BaLu2O4 in Cmcm was studied in DFT-r2SCAN, where its volume per atom equals 15.0 Å³ per atom. Within DFT-r2SCAN, Pt$_{7}$I$_{2}$Br$_{12}$ in No. 64 is found to have a magnetization M of 0.00 Bohr magnetons per atom. BeWO$_{4}$ (beryllium tungsten oxide) in No. 88 was studied in r2SCAN+U, where its B$_{0}$ equals 252 GPa. Ta5Se8 in P63/mmc (gap: HSE06) was studied in r2SCAN+rVV10, with independent particles, where its thickness for OD 3 at 193 nm equals 49 nm, its thin-film refractive index (n) at λ = 193 nm equals 2.29 and its film k at 193 nm equals 2.13. Within DFT-HSE06, Ac2O2S in P-3m1 is found to have a calculated bandgap of 4.12 eV. Within r2SCAN, of the electrons alone, at long wavelengths, Au$_{2}$RbPO$_{4}$ in No. 122 is found to have a birefringence of 0.083 and a refractive index of 1.485. Ta$_{3}$Ge (tantalum germanide) in No. 86 was studied in r2SCAN, with independent particles, where its film k at 193 nm equals 2.22, its thin-film refractive index (n) at λ = 193 nm equals 2.20 and its thickness for OD 3 at 193 nm equals 47 nm. Ga3W2Se7 in P-6 was studied in HSE06+D3, where its magnetization M equals 0.00 Bohr magnetons per atom. Mg2SeS in P-4m2 was studied in DFT-r2SCAN, where its lattice thermal conductivity κ$_{a}$ at 300 K from r2SCAN BTE calculations equals 22.08 W/m-K, its phonon thermal conductivity along b at 300 K from r²SCAN Boltzmann transport calculations equals 22.08 W/m-K, its c-axis lattice thermal conductivity at 300 K from the Boltzmann transport equation with r2SCAN equals 17.15 W/m-K, its phonon mean free path at 50% cumulative lattice thermal conductivity at 300 K (BTE, r2SCAN) equals 100.9 nm, its average lattice thermal conductivity κ$_{L}$ at 300 K without isotope scattering (Boltzmann transport equation, r2SCAN) equals 21.88 W/m-K and its four-phonon contribution to the total scattering rate of heat-carrying phonons at 300 K (BTE, r2SCAN) equals 10.3 %. RbTe2O6 in R-3m (temperature: 300) was studied in DFT-HSE06, where its phonon thermal conductivity in the direction of highest conductivity at 300 K from HSE06 Boltzmann transport calculations equals 1.56 W/m-K, its HSE06-BTE average κ$_{lat}$ at 300 K with no isotope scattering equals 1.54 W/m-K, its four-phonon scattering fraction for heat-carrying phonons at 300 K (BTE, HSE06) equals 20.3 %, its MFP below which phonons contribute 50% of κ$_{lat}$ at 300 K (HSE06, BTE) equals 2.2 nm, its phonon thermal conductivity along a at 300 K from the BTE with HSE06 force constants equals 1.56 W/m-K and its phononic thermal conductivity κ$_{ph}$ parallel to the crystallographic b axis at 300 K from the BTE at the HSE06 level equals 1.56 W/m-K. Within DFT-r2SCAN, the (20-25) surface of Ca$_{2}$Rh$_{3}$Sb (calcium rhodium antimonide) in No. 166 is found to have a workfunction of 3.31 eV. MnTiVO$_{4}$ (manganese titanium vanadium oxide) in No. 91 was studied in r2SCAN+U with independent particles and r2SCAN+U's gap, at long wavelengths, where its static birefringence Δn (IPA) equals 0.017 and its zero-frequency IPA refractive index n(0) equals 2.68.